{"compound": "Mg3CuGa4", "space_group": "P4/mmm, no. 123", "method": "r²SCAN", "ρ_calc [g cm⁻³]": 5.07, "atomization energy per atom [eV atom⁻¹]": 2.64, "electronic density of states at the Fermi level N(EF) [per eV per atom]": 0.308}
{"compound": "BeSiO3", "space_group": "Ibam, no. 72", "method": "r²SCAN", "ρ_calc [g cm⁻³]": 2.69, "E_hull (compound itself excluded from the hull) [meV atom⁻¹]": 28, "atomization energy per atom [eV atom⁻¹]": 6.38}
{"compound": "SrSiTeO6", "space_group": "P312, no. 149", "method": "r²SCAN", "ρ_calc [g cm⁻³]": 4.89, "E_hull (compound itself excluded from the hull) [meV atom⁻¹]": 7, "atomization energy per atom [eV atom⁻¹]": 5.16}
{"compound": "CoNi4Zn2Si8", "space_group": "I4/mmm, no. 139", "method": "PBEsol", "ρ_calc [g cm⁻³]": 5.49, "E_hull (compound itself excluded from the hull) [meV atom⁻¹]": 36, "electronic density of states at the Fermi level N(EF) [per eV per atom]": 0.29}
{"compound": "SbPo2Te2", "space_group": "R-3m", "method": "rev-vdW-DF2", "ρ_calc [g cm⁻³]": 7.77, "electronic density of states at the Fermi level N(EF) [per eV per atom]": 0.65}
{"compound": "AlSi8S", "space_group": "P-3m1, no. 164", "method": "rev-vdW-DF2", "ρ_calc [g cm⁻³]": 2.27, "E_hull (compound itself excluded from the hull) [meV atom⁻¹]": 11}
{"compound": "Be5Al6O14", "space_group": "P1", "method": "r²SCAN", "ρ_calc [g cm⁻³]": 3.47, "E_hull (compound itself excluded from the hull) [meV atom⁻¹]": 168, "atomization energy per atom [eV atom⁻¹]": 6.24}
{"compound": "ScPt2B", "space_group": "P6_222, no. 180", "method": "r²SCAN", "ρ_calc [g cm⁻³]": 12.29, "atomization energy per atom [eV atom⁻¹]": 6.40, "electronic density of states at the Fermi level N(EF) [per eV per atom]": 0.16}
{"compound": "Ga2Al4Sb3As3", "space_group": "C2, no. 5", "method": "r²SCAN+rVV10", "ρ_calc [g cm⁻³]": 4.52, "atomization energy per atom [eV atom⁻¹]": 3.59}
{"compound": "Pt7S8", "space_group": "Pmmm, no. 47", "method": "r²SCAN+rVV10", "ρ_calc [g cm⁻³]": 9.56, "E_hull (compound itself excluded from the hull) [meV atom⁻¹]": 76, "atomization energy per atom [eV atom⁻¹]": 4.92, "electronic density of states at the Fermi level N(EF) [per eV per atom]": 0.22}
{"compound": "Zn2PN3", "space_group": "Cmc2_1, no. 36", "method": "r²SCAN+rVV10", "ρ_calc [g cm⁻³]": 5.44, "E_hull (compound itself excluded from the hull) [meV atom⁻¹]": -207, "atomization energy per atom [eV atom⁻¹]": 4.15}
{"compound": "Ti3Pd2CdO", "space_group": "Fd-3m, no. 227", "method": "r²SCAN", "ρ_calc [g cm⁻³]": 7.85, "E_hull (compound itself excluded from the hull) [meV atom⁻¹]": 104, "atomization energy per atom [eV atom⁻¹]": 4.79, "electronic density of states at the Fermi level N(EF) [per eV per atom]": 0.56}
{"compound": "Ba4PtP2", "space_group": "I-42d, no. 122", "method": "r²SCAN+rVV10", "ρ_calc [g cm⁻³]": 5.94, "E_hull (compound itself excluded from the hull) [meV atom⁻¹]": -7, "atomization energy per atom [eV atom⁻¹]": 4.31}
{"compound": "TiZnGe", "space_group": "P4/nmm, no. 129", "method": "r²SCAN", "ρ_calc [g cm⁻³]": 6.66, "E_hull (compound itself excluded from the hull) [meV atom⁻¹]": 73, "atomization energy per atom [eV atom⁻¹]": 3.71, "electronic density of states at the Fermi level N(EF) [per eV per atom]": 0.43}
{"compound": "Mg4P6ON12", "space_group": "I-43m", "method": "r²SCAN", "ρ_calc [g cm⁻³]": 2.93, "E_hull (compound itself excluded from the hull) [meV atom⁻¹]": -45, "atomization energy per atom [eV atom⁻¹]": 4.88}
{"compound": "RuPo2", "space_group": "Pa-3", "method": "r²SCAN", "ρ_calc [g cm⁻³]": 11.51, "atomization energy per atom [eV atom⁻¹]": 3.59}
{"compound": "FeCoNi2", "space_group": "F-43m, no. 216", "method": "r²SCAN", "ρ_calc [g cm⁻³]": 8.76, "E_hull (compound itself excluded from the hull) [meV atom⁻¹]": 105, "atomization energy per atom [eV atom⁻¹]": 4.70, "electronic density of states at the Fermi level N(EF) [per eV per atom]": 1.03}
{"compound": "layered perovskite lanthanum dititanate", "space_group": "P2_1, no. 4", "experiment": "density = 5.78 g/cm³ (monoclinic layered perovskite, theoretical density from unit cell)", "method": "r²SCAN", "ρ_calc [g cm⁻³]": 5.76, "E_hull (compound itself excluded from the hull) [meV atom⁻¹]": -27, "atomization energy per atom [eV atom⁻¹]": 7.01}
{"compound": "MgZr2N3", "space_group": "C2/c", "method": "PBEsol", "ρ_calc [g cm⁻³]": 6.05, "E_hull (compound itself excluded from the hull) [meV atom⁻¹]": 16, "electronic density of states at the Fermi level N(EF) [per eV per atom]": 0.21}
{"compound": "CaUF6", "space_group": "P31m, no. 157", "method": "r²SCAN+U", "ρ_calc [g cm⁻³]": 6.47}
{"compound": "Bi2Te", "space_group": "P-3m1, no. 164", "method": "r²SCAN+D4", "ρ_calc [g cm⁻³]": 8.52, "E_hull (compound itself excluded from the hull) [meV atom⁻¹]": 6, "electronic density of states at the Fermi level N(EF) [per eV per atom]": 0.042}
{"compound": "3R-AgRhO2", "method": "SCAN", "ρ_calc [g cm⁻³]": 7.95}
{"compound": "Sn2OIF", "space_group": "P2_1/c, no. 14", "method": "r²SCAN", "ρ_calc [g cm⁻³]": 5.10, "E_hull (compound itself excluded from the hull) [meV atom⁻¹]": 52, "atomization energy per atom [eV atom⁻¹]": 3.69}
{"compound": "copper(I) sulfide (Cu2S)", "space_group": "P-3m1, no. 164", "experiment": "Cu2S (orthorhombic): density = 5.6 g/cm³ (298 K)", "method": "HSE06+D3", "ρ_calc [g cm⁻³]": 6.46, "E_hull (compound itself excluded from the hull) [meV atom⁻¹]": 239}
{"compound": "Mg9Ni8O18", "space_group": "P321, no. 150", "method": "r²SCAN+U", "ρ_calc [g cm⁻³]": 4.96, "E_hull (compound itself excluded from the hull) [meV atom⁻¹]": 43}
{"compound": "Zr2Sn", "space_group": "I4/mcm, no. 140", "method": "r²SCAN", "ρ_calc [g cm⁻³]": 7.28, "E_hull (compound itself excluded from the hull) [meV atom⁻¹]": 61, "atomization energy per atom [eV atom⁻¹]": 5.38, "electronic density of states at the Fermi level N(EF) [per eV per atom]": 0.43}
{"compound": "CoPd3", "space_group": "P63/mmc", "method": "r²SCAN", "ρ_calc [g cm⁻³]": 11.02, "E_hull (compound itself excluded from the hull) [meV atom⁻¹]": 47, "atomization energy per atom [eV atom⁻¹]": 4.23, "electronic density of states at the Fermi level N(EF) [per eV per atom]": 1.05}
{"compound": "BaC", "space_group": "I4_1/amd, no. 141", "method": "r²SCAN", "ρ_calc [g cm⁻³]": 3.71, "atomization energy per atom [eV atom⁻¹]": 4.89, "electronic density of states at the Fermi level N(EF) [per eV per atom]": 0.541}
{"compound": "LiScAl2", "space_group": "P4/mmm, no. 123", "method": "r²SCAN+rVV10", "ρ_calc [g cm⁻³]": 2.49, "E_hull (compound itself excluded from the hull) [meV atom⁻¹]": 98, "atomization energy per atom [eV atom⁻¹]": 3.63, "electronic density of states at the Fermi level N(EF) [per eV per atom]": 0.55}
{"compound": "ZnSb2O6", "space_group": "P42/mnm", "experiment": "density = 6.75 g/cm³ (tetragonal, C4 type)", "method": "r²SCAN", "ρ_calc [g cm⁻³]": 6.60, "E_hull (compound itself excluded from the hull) [meV atom⁻¹]": -117, "atomization energy per atom [eV atom⁻¹]": 4.23}
{"compound": "SrSn2Sb2", "space_group": "R-3m", "method": "rev-vdW-DF2", "ρ_calc [g cm⁻³]": 5.79, "E_hull (compound itself excluded from the hull) [meV atom⁻¹]": -25, "electronic density of states at the Fermi level N(EF) [per eV per atom]": 0.04}
{"compound": "LiYMgWN4", "space_group": "I-4", "method": "r²SCAN", "ρ_calc [g cm⁻³]": 5.92, "atomization energy per atom [eV atom⁻¹]": 5.44}